Formula  Space group  System  Functional  Result
LiICl2  P63/mmc  at 1 GPa  rSCAN  reciprocal of the direction-averaged inverse hole effective mass 0.837 m0
VPd2Au  R-3m, #166  -  r2SCAN meta-GGA  average volume per atom 15.2 Å3/atom
Mg2Al2O5  P63/mmc, #194  -  SCAN  reciprocal of the direction-averaged inverse hole effective mass 2.351 m0; 50th-percentile optical transition energy 12.22 eV
HfPdCu  I4mm, #107  -1.5% (110) biaxial strain, out-of-plane dimension fixed  r²SCAN+D3(BJ)-ATM  density of electronic states g(E) within roughly 0.2 eV on either side of the Fermi level 0.354 states/eV per atom; average v_F 5.381 10⁵ m/s; strain energy 9.987 meV/atom; average in-plane stress (σ_xx + σ_yy)/2 (tensile > 0) -7.021 GPa